DFT results

HZO in No. 4, Ge substitutional on Zr, alloy with ordered site occupancies by HSE06 → distance from the Ge atom to its nearest neighbour, O (charge +2) 1.82 Å, displacement of the Ge atom from the lattice site (charge +2) 0.38 Å, distance from the Ge atom to its nearest neighbour, O (charge 0) 1.86 Å, displacement of the Ge atom from the lattice site (charge 0) 0.25 Å, distance from the Ge atom to its nearest neighbour, O (charge -2) 1.99 Å, displacement of the Ge atom from the lattice site (charge -2) 0.24 Å
the gas-phase dissociative electron attachment e⁻ + AlMe(hfac) → Al(hfac) + CH3⁻, hfac: hexafluoroacetylacetonato by PBE0-D3(BJ)//ωB97X-D3(BJ) (remark: not checked against measurements) → thermochemical threshold energy at 0 K 3.14 eV